[r2SCAN-D4/SMD//B3LYP-D4] aqueous etching of the Si–O linkage of the cluster Si(OH)₃-OB(OH)₂, modelling borosilicate glass, by two HF molecules, 3 additional explicit water molecules, 1 M preassociated etchant, associative pathway (remark: this method missed its lab check): ΔG(separated reactants → reactant complex) at 25 °C = 13.3 kJ/mol, ΔG(separated reactants → TS1) for Si-F formation with 3 H transfers at 25 °C = 46.6 kJ/mol, free energy of intermediate 1 (adduct) at 25 °C with respect to the separated reactants = 26.8 kJ/mol, free energy of intermediate 2 (an adduct) with respect to the isolated reactants at 25 °C = 26.6 kJ/mol, free energy of the third transition state (Si-O bond breaking) with respect to the isolated reactants at 25 °C = 39.1 kJ/mol, G(product complex) − G(separated reactants) at 25 °C = 1.2 kJ/mol
[PBE0-D3(BJ)/SMD//B3LYP-D4] Ti–O bond cleavage in Ti(OH)F₂-OTi(OH)₃ (a cluster model of TiO₂) by OH⁻ in aqueous solution, hydrolytic pathway, 1 M etchant, 3 added explicit waters (remark: this method missed its lab check; includes the metal's uptake of water; the metal may hold too few waters; forms with a further bridge, which can be much lower, were left out): ΔG(separated reactants → reactant complex) at 25 °C = -70.5 kJ/mol, Gibbs free energy of activation for Ti–O bond cleavage at 25 °C relative to the separated reactants = -25.3 kJ/mol, G(product complex) − G(separated reactants) at 25 °C = -28.3 kJ/mol
[PBE0-D3(BJ)/SMD//B3LYP-D4] neutral Si–N hydrolysis of Si(OH)₃-NHSiH₃ (Si3N4 cluster model) in water, associative mechanism, in pure water, 4 extra water molecules treated explicitly (remark: this method missed its lab check): ΔG(separated reactants → reactant complex) at 25 °C = 10.8 kJ/mol, ΔG‡(TS1) vs. separated reactants (Si–O formation, 25 °C) = 76.7 kJ/mol, free energy of intermediate 1 (adduct) at 25 °C with respect to the separated reactants = 72.9 kJ/mol, free energy of intermediate 2 (an adduct) with respect to the isolated reactants at 25 °C = 79.9 kJ/mol, Gibbs energy ΔG at 25 °C of the third intermediate (an adduct) referenced to infinitely separated reactants = 30.1 kJ/mol, G(TS4) − G(separated reactants) for Si-N cleavage at 25 °C = 32.4 kJ/mol
[DLPNO-CCSD(T)/CBS//B3LYP-D4 plus ωB97M-V/SMD solvation] the aqueous cleavage of the Si-N bond of Si(NH2)3-NH2 (a cluster model of silicon nitride) by HF2⁻, 1 further explicit water, etchant at 1 mol/L, associative path (remark: this method missed its lab check; with so few waters the separated reactants lie too high, so the etchant seems too reactive): ΔG(separated reactants → reactant complex) at 25 °C = 25.8 kJ/mol, ΔG‡(TS1) vs. separated reactants (Si–F formation, 25 °C) = 63.4 kJ/mol, Gibbs free energy of the intermediate (adduct) relative to the separated reactants at 25 °C = -6.4 kJ/mol, G_rel(TS2) at 25 °C (Si–N bond rupture, isolated reactants = 0) = 19.2 kJ/mol, G(product complex) − G(separated reactants) at 25 °C = -43.0 kJ/mol
[ωB97M-V/C-PCM//B3LYP-D4] the aqueous oxidation of the Ge-Si bond of GeH2-Si on an edge of a ten-atom cage cut from silicon and capped with H, as on a (100) face, with Si elsewhere (a cluster model of SiGe) by H2O2, 3 further explicit waters, etchant at 1 mol/L, multistep oxidation (remark: this method missed its lab check): ΔG(separated reactants → reactant complex) at 25 °C = 35.8 kJ/mol, free energy of the intermediate before bond cleavage with respect to the isolated reactants at 25 °C = 108.9 kJ/mol, Gibbs energy of the second transition state relative to the separated reactants (Ge-O forms, Ge-Si breaks, O-O breaks and H transfer, 25 °C) = 143.8 kJ/mol, G(product complex) − G(separated reactants) at 25 °C = -369.3 kJ/mol
[ωB97M-V/SMD//B3LYP-D4] Si–Si bond rupture in aqueous medium with F⁻ as the etching species (silicon represented by the cluster SiH(SiH₃)₂–SiH₃), associative pathway, 4 additional explicit waters, etchant concentration 1 mol/L (remark: this method missed its lab check): ΔG(separated reactants → reactant complex) at 25 °C = 24.0 kJ/mol, ΔG‡(TS1) vs. separated reactants (Si–F formation, 25 °C) = 57.8 kJ/mol, free energy of intermediate 1 (adduct) at 25 °C with respect to the separated reactants = 51.3 kJ/mol, Gibbs energy of the 2nd intermediate with respect to the infinitely separated reactants at 25 °C (bond ruptured, new group attached to the centre) = 98.9 kJ/mol, relative Gibbs energy of IM3 at 25 °C (bond broken, new group bound to the center, separated reactants = 0) = 103.6 kJ/mol, relative Gibbs energy of TS4 (hydrogen transfer, 25 °C, separated reactants taken as zero) = 105.6 kJ/mol
[DLPNO-CCSD(T)/CBS//B3LYP-D4 plus ωB97M-V/SMD solvation] the aqueous cleavage of the Si-H bond of SiH(SiH3)F-H (a cluster model of silicon) by F⁻, 3 further explicit waters, etchant at 1 mol/L, associative path (remark: this method missed its lab check): ΔG(separated reactants → reactant complex) at 25 °C = 29.3 kJ/mol, Gibbs free energy of the intermediate (adduct) relative to the separated reactants at 25 °C = 7.5 kJ/mol, ΔG‡ of TS2 (Si–H scission with H transfer, 25 °C) measured from the separated reactants = 98.9 kJ/mol, G(product complex) − G(separated reactants) at 25 °C = -73.6 kJ/mol
[PBE0-D3(BJ)/SMD//B3LYP-D4] the aqueous cleavage of the Mo-O bond of MoO2(OH)-OMoO2OH (a cluster model of MoO3) by acid hydrolysis with H3O⁺, 4 further explicit waters, etchant at 1 mol/L, hydrolysis (remark: this method missed its lab check; includes the metal's uptake of water; the metal may hold too few waters; forms with a further bridge, which can be much lower, were left out): ΔG(separated reactants → reactant complex) at 25 °C = 34.5 kJ/mol, Gibbs free energy of activation for Mo–O bond cleavage at 25 °C relative to the separated reactants = 65.5 kJ/mol, G(product complex) − G(separated reactants) at 25 °C = 36.7 kJ/mol
[PBE0-D3(BJ)/SMD//B3LYP-D4] reaction of H₂PO₄⁻ with the cyclic Si(OH)₂O(SiH₂O)₂ cluster in water (strained SiO₂ model, breaking the Si–O bond of Si(OH)₂-O), associative pathway, 3 additional explicit waters, etchant concentration 1 mol/L (remark: this method missed its lab check): ΔG(separated reactants → reactant complex) at 25 °C = 4.4 kJ/mol, ΔG‡(TS1) vs. separated reactants (Si–O formation, 25 °C) = 37.6 kJ/mol, Gibbs free energy of the intermediate (adduct) relative to the separated reactants at 25 °C = 33.1 kJ/mol, free energy of the second transition state (Si–O bond breaking and hydrogen transfer) with respect to the isolated reactants at 25 °C = 55.3 kJ/mol, G(product complex) − G(separated reactants) at 25 °C = -9.4 kJ/mol
[PBE0-D3(BJ)/SMD//B3LYP-D4] the aqueous cleavage of the Ti-N bond of Ti(OOH)(OH)2-NHTi(OH)3 (a cluster model of titanium nitride in peroxide) by HF2⁻, 3 further explicit waters, etchant at 1 mol/L, a path on which the metal first binds the new group (remark: this method missed its lab check; includes the metal's uptake of water; the metal may hold too few waters; forms with a further bridge, which can be much lower, were left out): ΔG(separated reactants → reactant complex) at 25 °C = 8.8 kJ/mol, ΔG‡(TS1) vs. separated reactants (Ti–F formation, 25 °C) = 15.7 kJ/mol, free energy at 25 °C of the intermediate with the bond unbroken and a new non-aqua ligand on the metal centre, relative to the isolated reactants = -34.8 kJ/mol, G(product complex) − G(separated reactants) at 25 °C = -91.5 kJ/mol
[ωB97M-V/SMD//B3LYP-D4] the aqueous cleavage of the Si-O bond of Si(OSiH3)F2-OSiH3 (a cluster model of SiO2) by H3PO4, no further explicit waters, etchant at 1 mol/L, associative path (remark: this method missed its lab check): ΔG(separated reactants → reactant complex) at 25 °C = 24.1 kJ/mol, ΔG‡(TS1) vs. separated reactants (Si–O formation, 25 °C) = 42.1 kJ/mol, Gibbs free energy of the intermediate (adduct) relative to the separated reactants at 25 °C = 34.8 kJ/mol, free energy of the second transition state (Si–O bond breaking and hydrogen transfer) with respect to the isolated reactants at 25 °C = 62.8 kJ/mol, G(product complex) − G(separated reactants) at 25 °C = 40.5 kJ/mol
[ωB97M-V/SMD//B3LYP-D4] reaction GeH₃-OH + HF + H₃O⁺ (Ge–O cleavage, aq), 3 additional explicit water molecules, 1 M preassociated etchant, associative pathway (remark: this method missed its lab check): ΔG(separated reactants → reactant complex) at 25 °C = 9.9 kJ/mol
[ωB97M-V/SMD//B3LYP-D4] Si–O bond cleavage in SiF₃-OSi(OH)₃ (a cluster model of SiO₂) by OH⁻ in aqueous solution, without additional explicit water molecules, etchant 1 mol L⁻¹, associative route (remark: this method missed its lab check; with so few waters the separated reactants lie too high, so the etchant seems too reactive): ΔG(separated reactants → reactant complex) at 25 °C = -63.6 kJ/mol, ΔG‡(TS1) vs. separated reactants (Si–O formation + H transfer, 25 °C) = -57.8 kJ/mol, Gibbs free energy of the intermediate (adduct) relative to the separated reactants at 25 °C = -135.0 kJ/mol, free energy of the second transition state (Si–O bond breaking and hydrogen transfer) with respect to the isolated reactants at 25 °C = -48.3 kJ/mol, G(product complex) − G(separated reactants) at 25 °C = -93.8 kJ/mol
[r2SCAN-D4/SMD//B3LYP-D4] HF₂⁻-induced Si–Si cleavage of Si(OH)₃-SiH₂SiH₃ in water (cluster model for Si), associative pathway, 3 additional explicit waters, etchant concentration 1 mol/L (remark: this method missed its lab check): ΔG(separated reactants → reactant complex) at 25 °C = 0.5 kJ/mol, ΔG‡(TS1) vs. separated reactants (Si–F formation, 25 °C) = 47.7 kJ/mol, Gibbs free energy of the intermediate (adduct) relative to the separated reactants at 25 °C = 19.7 kJ/mol, Gibbs free energy of TS2 (Si–Si cleavage and H transfer) relative to the separated reactants at 25 °C = 46.5 kJ/mol, G(product complex) − G(separated reactants) at 25 °C = -111.1 kJ/mol
[DLPNO-CCSD(T)/CBS//B3LYP-D4 plus ωB97M-V/SMD solvation] breaking of the Si-N bond by HF₂⁻(aq) in SiN_x modeled as the cluster Si(OH)₃-NH₂, associative pathway, 2 additional explicit waters, etchant concentration 1 mol/L (remark: this method missed its lab check): ΔG(separated reactants → reactant complex) at 25 °C = 19.9 kJ/mol, ΔG‡(TS1) vs. separated reactants (Si–F formation, 25 °C) = 46.7 kJ/mol, Gibbs free energy of the intermediate (adduct) relative to the separated reactants at 25 °C = -25.7 kJ/mol, G_rel(TS2) at 25 °C (Si–N bond rupture, isolated reactants = 0) = -11.3 kJ/mol, G(product complex) − G(separated reactants) at 25 °C = -36.3 kJ/mol
[PBE0-D3(BJ)/SMD//B3LYP-D4] cleavage of the Si–C bond in Si(OH)F₂-CH₂SiH₃ (model cluster for SiC or SiCO) by aqueous NH₂O⁻, associative pathway, 3 additional explicit waters, etchant concentration 1 mol/L (remark: this method missed its lab check): ΔG(separated reactants → reactant complex) at 25 °C = -37.1 kJ/mol, Gibbs energy of the first transition state relative to the separated reactants (2 Si-O bonds form and H transfer, 25 °C) = 70.4 kJ/mol, Gibbs free energy of the intermediate (adduct) relative to the separated reactants at 25 °C = 19.5 kJ/mol, Gibbs energy of the Si–C cleavage/H-transfer transition state (TS2) at 25 °C measured from the reactants at infinite separation = 76.8 kJ/mol, G(product complex) − G(separated reactants) at 25 °C = -108.0 kJ/mol